We ran DFT (r2SCAN) on GeZr3O8 (C222) (remark: doubtful) and found that its hole conductivity effective mass (directional harmonic mean) is 4.165 m₀.